formula & space group & theory & density of states at the Fermi level [per eV per atom] \\
\hline
RbTlSb & C2/m & r2SCAN+rVV10 & 0.16 \\